Simulation summary

At the PET-MAD-S 1.6 (machine-learned potential) level, Y3Sc2GaN6 (No. 123) shows a second-order elastic constant C44 of 126.1 GPa, a VRH Poisson's ratio of 0.194, an aggregate compressional wave velocity VP of 7.778 km/s, an aggregate shear-wave velocity VS of 4.791 km/s and a Debye temperature ΘD from the average sound velocity of 670.0 K.